DFT results

formula; symmetry; theory; density [g/cc]; formation energy ΔEcp relative to the most competing phases [meV/atom]; crystal binding energy relative to isolated atoms [eV/atom]; experiment
germanium(IV) selenide (GeSe2); Fdd2, orthorhombic; r2SCAN; 4.17; -26; 3.29; "GeSe2 (layered, α-GeS2 type, P21/c): density = 4.39 g/cm³; GeSe2 (phase not stated): cohesive energy = 3.14 eV per atom (heats of formation)"